| formula | space group | system | method | result |
|---|---|---|---|---|
| orthorhombic VPtGa | Cmcm, No. 63 | neutral Pt_Ga, 24-atom host supercell | r2SCAN | average DOS within approximately ±0.4 eV of the Fermi level 0.617 states/eV per atom; total spin magnetic moment of the cell 0.000 μB; maximum site-projected spin moment 1.910 μB |
| LaCoPdP₂ | - | (110) surface slab, t_film ≈ 8 Å, surface ∥ parent {100}_tet, Fe replacing the outermost Co | PBEsol | work function Φ 3.95 eV |